At the r2SCAN meta-GGA level, the 119Sn Mössbauer spectrum of SnNbSe2 (space group P-6m2) shows an isomeric shift of Sn referred to CaSnO3 or SnO2 of 3.12 mm/s, a QS(Sn) of -1.11 mm/s, a tin electric field gradient (Vzz) of 13.3 ×10²¹ V/m² and a Sn quadrupolar asymmetry parameter ηQ of 0.00.